According to HSEsol, an isolated sheet of zirconium disulfide (keeping the ZrSe2 lattice) has a valence band maximum below the vacuum level of 7.16 eV.